Simulation summary

When P63/mmc SrIn2P2(0001) on R-3m Ca2PI(0001), fit 2 is calculated with r2SCAN+rVV10 with HSE06 band edges, the VBO (SrIn₂P₂ − Ca₂PI) is 0.965 eV and the CBO (SrIn₂P₂ − Ca₂PI) is -0.357 eV.